DFT results

PBEsol (partly with r²SCAN force constants) + T-matrix and Boltzmann transport predicts that Ta_Ga in gallium(III) antimonide-I (neutral, 2 unpaired electrons) (remark: the same calculation in r2SCAN missed its lab check; leaves out scattering by the defect's spin or reorientation; the host's gap nearly or wholly closes in this functional; sensitive to a small gap between the defect's levels) has a threshold defect concentration (10% decrease in lattice thermal conductivity κ_lat, 300 K) of 3.9e+18 cm⁻³ and a threshold defect concentration (50% decrease in lattice thermal conductivity κ_lat, 300 K) of 8.3e+19 cm⁻³.
HSE06 (partly with r²SCAN force constants) + T-matrix and Boltzmann transport predicts that Ni_Hf in monoclinic hafnium dioxide [P2₁/c] (charge -2, 2 unpaired electrons, no free-carrier scattering, averaged over directions) (remark: the same calculation in r2SCAN missed its lab check on dopants that give free carriers; the defect's scattering is probably a little low; leaves out scattering by the defect's spin or reorientation; the host's anharmonic force constants fit less well than usual) has a threshold defect concentration (10% decrease in lattice thermal conductivity κ_lat, 300 K) of 6.3e+19 cm⁻³ and a threshold defect concentration (50% decrease in lattice thermal conductivity κ_lat, 300 K) of 9.6e+20 cm⁻³.